Simulation summary

## Be(NH₂)Br [C222₁]
r2SCAN+rVV10 results
exfoliation energy: 12.9 meV/Å²